Calculated properties

HSE06 + SOC predicts that InAs0.9375Sb0.0625/AlSb on GaSb(001) has an electron barrier from the first layer into the second of 1.388 eV, a hole barrier from the first layer into the second of -0.140 eV, a calculated first layer's gap of 0.208 eV and a calculated second layer's gap of 1.456 eV.